DFT results

AlSbSe (Pm)
functional: DD-r2SCANH with spin-orbit coupling
DD-r2SCANH minimum direct gap minus fundamental gap: 0.68 eV

Cd1 Ge1 Se3 Sn3 Te2 (P3m1)
functional: r2SCANh
remark: without LO-TO splitting
maximum zone-center phonon frequency (no LO-TO splitting): 198 cm^-1

Hf1 O4 Sr2 (Pbam)
functional: r²SCAN
K0: 122 GPa

ScNiAs (F-43m)
functional: r²SCAN
calculated minimum direct energy gap: 1.36 eV

Ni4SiB (Pnma)
functional: r²SCAN
crystallographic density Dx: 7.81 g cm⁻³
energy above the convex hull of competing phases: 24 meV atom⁻¹
cohesive energy: 5.31 eV per atom
density of states at the Fermi level: 0.49 per eV per atom

Al2 Be2 C1 S1 Se2 (Pmm2)
functional: r²SCAN
crystallographic density Dx: 3.53 g cm⁻³
energy above the convex hull of competing phases: 41 meV atom⁻¹
cohesive energy: 4.59 eV per atom

GaAlO3 (R32)
functional: r²SCAN
K0: 246 GPa

(10-11)-oriented Co2 Se3 Sn3 surface (R-3), spin polarisation off
functional: r²SCAN
remark: may be polar
γ_surf: 0.8 J m-2

(110)-oriented Cu4 Gd1 Mn1 surface (F-43m)
functional: r²SCAN
vacuum work function: 3.9 eV

O9 Rb4 Re2 (C2/c)
functional: r2SCAN0, of the electrons alone, at long wavelengths
birefringence magnitude: 0.032
real part of the refractive index: 1.632

Al1 B2 O6 Ti1 (R-3)
functional: r2SCAN+U
magnetic moment: 0.0 μB per atom

orthorhombic perovskite strontium plumbate
functional: r²SCAN
magnetic moment: 0.0 μB per atom

scheelite-type strontium molybdate
functional: r2SCAN+U
elastic shear modulus: 36 GPa
elastic modulus (E): 92 GPa
observed: shear modulus 33.4 GPa (Hill average from single-crystal elastic constants, ultrasonic pulse), Young's modulus 87 GPa

Tc4C (R-3m), (01-12) surface
functional: r²SCAN
vacuum work function: 4.5 eV

Ge1 Ru1 S4 Sn2 (P1)
functional: HSEsol
formation energy: -0.5 eV per atom

InNbI3 (P-1)
functional: HSE
calculated energy band gap: 0.8 eV

Li6Cd5SnSb4 (P1)
functional: r2SCAN+rVV10
formation energy: -0.4 eV per atom

Ga1 Mg6 Zn3 (P6_3mc)
functional: revTPSS
formation energy: -0.1 eV per atom

Ca2RuC18H18Br6 (P-3)
functional: r2SCAN+rVV10
crystallographic density Dx: 2.79 g cm⁻³
energy above the convex hull of competing phases: 68 meV atom⁻¹
cohesive energy: 4.85 eV per atom

Re1 S4 Tc1 Tl2 (R-3)
functional: G0W0 with spin-orbit coupling
calculated energy band gap: 1.8 eV

H1 Nb3 Ru2 Sc1 Tc2 (P4/mmm)
functional: r²SCAN
crystallographic density Dx: 9.16 g cm⁻³
energy above the convex hull of competing phases: 20 meV atom⁻¹
cohesive energy: 6.11 eV per atom
density of states at the Fermi level: 0.49 per eV per atom

F5 Hg1 Lu1 (C2/c)
functional: PBE0
magnetic moment: 0.0 μB per atom

germanium disulfide (P4_2/nmc), temperature: 300
functional: Boltzmann equation in PET-MAD, on a structure that the potential relaxed and DFT didn't
mean lattice thermal conductivity κL at 300 K (BTE, machine learning potential): 24.04 W/mK
largest eigenvalue of the κl tensor at 300 K (MLIP + BTE): 35.83 W/mK
lattice contribution to the thermal conductivity at 300 K, minimized over direction (Boltzmann equation, ML interatomic potential): 0.47 W/mK
highest-to-lowest directional ratio of lattice thermal conductivity κl at 300 K obtained by solving the BTE with a machine learning potential (MLP): 76.79
directionally averaged lattice thermal conductivity κL of the isotopically pure crystal at 300 K from the phonon BTE with an ML potential: 25.22 W/mK
average fractional linewidth Γ/ω at T = 300 K from the phonon BTE with an ML potential: 0.80 %

GaGeO3 (P-31m), temperature: 300
functional: Boltzmann equation in PET-MAD, on a structure that the potential relaxed and DFT didn't
relative weight of the Wigner coherence term in κ_lat at 300 K (BTE with an ML interatomic potential): 1.72 %
four-phonon scattering fraction for heat-carrying phonons at 300 K (BTE, MLIP): 2.9 %
κ-weighted median phonon MFP (MLIP, BTE, 300 K): 133.7 nm
aa component of the lattice thermal conductivity tensor at 300 K (phonon Boltzmann equation, ML interatomic potential): 26.22 W/mK
κph,b (300 K, MLIP + BTE): 26.22 W/mK
phonon thermal conductivity along the c axis at 300 K from the BTE with an ML potential: 15.40 W/mK

Al1 Ba1 Ga3 N6 Th1 (P1), start: r²SCAN
functional: GW (G0W0@r2SCAN)
calculated energy band gap: 3.6 eV

Ge1 Sn3 (Cc)
functional: GGA-PBEsol
K0: 47 GPa

Br2 Cd1 Se2 Zn2 (P-4m2)
functional: r²SCAN
mean atomic volume: 28 A^3/atom

H1 Hf1 Ir3 (P4mm)
functional: r²SCAN
magnetic moment: 0.0 μB per atom

InVO4 (Cmcm)
functional: DD-r2SCANH with spin-orbit coupling
DD-r2SCANH minimum direct gap minus fundamental gap: 0.00 eV

PbSnGe2Te4 (R3m)
functional: HSE
calculated minimum direct energy gap: 0.95 eV

Cu2 Hf1 Te3 (C2/m)
functional: HSE
formation energy: -0.6 eV per atom

(100)-oriented Co2 Fe6 Mn1 surface (C2/m)
functional: r²SCAN
γ_surf: 2.3 J m-2